| Formula | Space group | Functional | Lowest q = 0 optical phonon frequency ν_opt (minus sign if imaginary) [cm-1] |
|---|---|---|---|
| NiAuSn8 | C222 | MACE-MPA-0 (machine-learned potential) | 34.11 |